Computed values

Crystal & Case & Functional & Remark & Result \\
\hline
amorphous In-Ga-Zn oxide (In:Ga:Zn = 3:2:1) & O atom (bonded to 1 In, 1 Ga and 1 Zn at 1.82 to 2.03 Å), defect-free, quenched sample 8 & LAK on r2SCAN geometries & such values missed their lab check; a learned potential made the glass & quadrupole coupling C_Q of ¹⁷O 3.84 MHz \\
Mo(110)-(2×1) with 0.5 ML of O in threefold hollow sites & C atom (in C5H7O2; bonded to O and 2 C; one of 2 alike) of reacted acetylacetone (enol) (split into C5H7O2 (on Mo) and H (on Mo)), areal coverage of 0.89 per square nanometer & RPBE ΔSCF on r2SCAN+rVV10 geometries & not checked against measurements; other products may be lower & core-level C 1s binding-energy shift (relative to C bonded to O and 2 C in gaseous Hacac, C-O 1.25 Å, C-C 1.43 to 1.50 Å, after adding the adsorbate-free surface's work function) -2.46 eV \\
silicon (001) (clean, 2x1 reconstruction) & band of the antisymmetric C-H stretch of CH3 bonded to Ge (2 modes per cell) at the reacting site after the step GeH3CH3(g) → GeH2CH3* + H* (at the two atoms of one dimer (bare Si and bare Si)), 2.4 nm² surface cell & PBEsol & the product may have lower forms & harmonic wavenumber (intensity-weighted mean) 3057 cm-1 \\
amorphous InGaZnO_x (In/Ga/Zn molar ratio 2/1/3) & O atom (bonded to 2 In and 1 Ga; 2.74 Å from the defect) at an O vacancy (charge +2; the missing O was bonded to 2 In and 1 Zn; nearest metals Zn at 2.4 Å, Zn at 2.6 Å, In at 2.7 Å, In at 3.0 Å and In at 3.1 Å) & HSE06 on r2SCAN geometries & such values missed their lab check; a learned potential made the glass; the sign means little, as η is near 1 & quadrupole coupling C_Q of ¹⁷O 5.16 MHz \\